Calculated properties

## W2CrMoO12 [P4, no. 75]
DFT-LDA results
remark: doubtful: the cell and its end members may not have kept one structure
energy of mixing from WMoO6 and WCrO6 in the P4cc structure: 15.78 meV/atom